- PdNi (#166), (0001) biaxial strain, ε = -2%: PBEsol density of states within about 0.2 eV of the Fermi energy 1.574 states/eV per atom, Fermi velocity averaged over the Fermi surface 3.013 10⁵ m/s, spin polarization around the Fermi energy -74.16 %, max. atomic spin moment ms 0.827 Bohr magnetons, strain energy 13.80 meV/atom, mean in-plane stress σ∥ (positive = tensile) -8.743 GPa
- ZrAl2Sn (Pmm2), +2% uniaxial strain along [100]: PBEsol density of states within about 0.2 eV of the Fermi energy 0.422 states/eV per atom, strain energy 3.301 meV/atom, longitudinal stress in uniaxial tension (+) or compression (−) 2.518 GPa
- ZrVSi (P4/nmm), +4.5% shear strain between [001] and [100]: LDA density of states within about 0.2 eV of the Fermi energy 0.487 states/eV per atom, strain energy 10.81 meV/atom, σ_shear 4.931 GPa
- Ge2InGaTe5 (#156), (0001) biaxial strain, ε = +2.25%: rev-vdW-DF2 (remark: doubtful) density of states within about 0.2 eV of the Fermi energy 0.335 states/eV per atom